DFT results

| crystal | case | functional | remark | mean ICOHP per Cl–Hf bond, added Cl with 1 Hf neighbours [eV] | avg. Cl-Hf bond order from ICOBI, added Cl on 1 Hf |
|---|---|---|---|---|---|
| HCl-treated amorphous HfO2 with 6.7 HCl/nm² adsorbed on a surface that started with 6.7 OH/nm² | 1.20 nm² supercell | r2SCAN+rVV10 | a rebuilt layer, which a real surface needn't reach; from a provisional projection; one patch of a glass that a learned potential made | -4.39 | 0.69 |